Calculated properties

the reaction of Al(CH3)2Cl with Si2Cl6 to form Al(SiCl3)(CH3)2 and SiCl4 in the gas phase was studied in transition-state theory with Eckart tunneling on PW6B95-D3(BJ)//ωB97X-D3(BJ) (remark: not checked against measurements), where its log10 of the high-pressure-limit rate constant (cm³ molecule⁻¹ s⁻¹) at 100 °C equals -33.6, its log10 of the high-pressure-limit rate constant (cm³ molecule⁻¹ s⁻¹) at 200 °C equals -29.7, its log10 of the high-pressure-limit rate constant (cm³ molecule⁻¹ s⁻¹) at 300 °C equals -27.2 and its log10 of the high-pressure-limit rate constant (cm³ molecule⁻¹ s⁻¹) at 400 °C equals -25.4.
Within DFT-PBEsol, the band of the bend of SiH bonded to three Si (mixed with the bend of SiH bonded to Ge and two Si; one mode per cell) beside the reacting site before the step SiH2Cl2(g) → SiHCl2* + H* (at two bonded surface atoms (bare Ge and bare Ge)) on H/Si(110) (H-capped everywhere but the reacting site) (cell area 1.3 nm²) (remark: not checked against measurements; rough, from few k-points) is found to have an infrared intensity per cell, sum of the two in-plane polarizations of 210 km/mol.
the reaction Rh(acac)(cod)* → Rh(CH3C(O)CHC(CH2)O)(cod)* + H* on Rh(211) (acac: acetylacetonate, cod: 1,5-cyclooctadiene) was studied in optB88-vdW//rev-vdW-DF2 (remark: the same calculation in rev-vdW-DF2 missed its lab check), where its activation barrier relative to the adsorbed reactant equals 0.50 eV and its apparent activation energy relative to the gas-phase reactant equals -2.96 eV.
Au on Zr's site in ZrSiO4 (I41/amd) was studied in DFT-HSE06 (remark: spin-orbit coupling matters here, and is left out; less sure for a partly filled d or f shell; the host's gap may be too narrow), where its transition level ε(-1/0) measured from the VBM equals 1.60 eV, its transition level ε(-1/0) measured down from the CBM equals 4.85 eV, its transition level ε(-2/-1) measured from the VBM equals 2.63 eV, its transition level ε(-2/-1) measured down from the CBM equals 3.83 eV, its transition level ε(-3/-2) measured from the VBM equals 4.61 eV and its transition level ε(-3/-2) measured down from the CBM equals 1.85 eV.
Within r2SCAN on r2SCAN+rVV10 geometries, a surface O atom (bonded to 3 La, and to Si of the adsorbate; 0.6 Å above the adsorbate-free surface's top heavy atom) beside reacted SiHCl3 (split into Cl2HSi (on La and O) and Cl (on La)) on clean hexagonal La2O3(0001) (adsorbate coverage of 0.83 per nm²) (remark: other products may be lower; a little less sure, as it converged slowly) is found to have a final-state partial charge on O from Bader analysis, including the charge of the core hole of -0.91 e.
Within r2SCAN+rVV10, antipolar o-Hf0.5Zr0.5O2 (Pbca) with 6.25% Sr cation substitution compensated by 3.12% vacancies on the O sublattice (polar-phase (001) in-plane lattice, ε_∥ = +2%, this phase in its lowest-energy epitaxial orientation, single quasirandom Hf15Zr15Sr2O62 supercell) is found to have a Sr effective coordination number of 6.0, a mean interatomic distance from Sr to its bonded neighbors of 2.477 Å, a Hf effective coordination number of 6.6, a mean interatomic distance from Hf to its bonded neighbors of 2.133 Å, a Zr effective coordination number of 6.5 and a mean interatomic distance from Zr to its bonded neighbors of 2.152 Å.
A Ca-on-Ta substitution in ferroelectric lithium metatantalate (R3c) (each chemical potential set to the energy per atom of the pure element) was studied in DFT-HSE06 (remark: a hybrid suits this metal reservoir poorly; not checked against measurements), where its defect formation energy at mid-gap equals 4.96 eV, its favoured charge state with the Fermi energy at the middle of the band gap equals -3 e, its formation energy at the VBM for charge state +1 equals 6.71 eV and its formation energy at the VBM for charge state -3 equals 13.10 eV.
Within harmonic transition-state theory on r2SCAN+rVV10//rev-vdW-DF2, the reaction Al(C2H5)3* → Al(C2H5)2* + C2H5* on Al-terminated γ-TiAl(110) precovered with 2.9 CH3CH(CH3)O per nm² (surface cell area 1.37 nm²) (remark: the same calculation in rev-vdW-DF2 missed its lab check on clean surfaces' barriers; the saddle has no imaginary mode on a rigid slab; any barrier to entering the layer is left out; the slab's lower magnetic state isn't used; may be too fast, as any rise to the separated fragments isn't counted) is found to have a log10 of the reactive sticking coefficient at 300 °C, neglecting site blocking by the layer of 0.0.
the product complex of the gas-phase protolysis Rh(Me-amd)(CO)2 + PH3 → Rh(PH2)(CO)2 + HMe-amd (singlet; HMe-amd: N,N'-dimethylacetamidine, Me-amd: N,N'-dimethylacetamidinate) was studied in ωB97X-D3(BJ), where its entropy difference ΔS vs. free reactants (298 K, 1 bar) equals -144.2 J/(mol K), its length of the additional C-P bond between the two reactants equals 2.93 Å, its Mayer bond order for the additional inter-reactant C-P bond equals 0.13 and its sum of Hirshfeld charges on the atoms of the first reactant equals 0.15 e.
An O-on-As substitution neighboring an As vacancy in gallium monoarsenide (total magnetization (μB): 1 for q = -1, 0 for q = -2, metastable minimum for q = -1) was studied in DD-r2SCAN + one-dimensional multiphonon theory with HSE06 coupling (remark: one charge is never the lowest (negative U); the same atoms are lower as another defect; one vibration describes it poorly; such values missed their lab check badly, and real capture can be far faster), where its σ_n(T = 300 K) for direct multiphonon capture of an electron at a defect of charge -1 equals 7.6e-17 cm².
HN(CH3)2 adsorbed on the Al-terminated Ni2Al3(10-11) surface was studied in rev-vdW-DF2 (remark: this method missed its lab check), where its ΔE_ads (negative for stable adsorption) equals -1.34 eV and its formation energy (gas-phase references: CH4, NH3, H2) equals 0.55 eV.
Within PBEsol ΔSCF on r2SCAN+rVV10 geometries, a C atom (in C6H14NSi; bonded to 3 H and C; one of 2 alike) of reacted SiH3(NiPr2) (split into C6H14NSi (on N and Si), H (on Si) and 2 × H (on N)) on bare β-Si3N4(0001) (coverage 0.67 per nm²) (remark: not checked against measurements; the surface is metastable, as it has a lower form; other products may be lower) is found to have a C 1s XPS chemical shift referenced to the C atom bonded to C and 3 H in the free SiH3(NiPr2) molecule of -0.25 eV.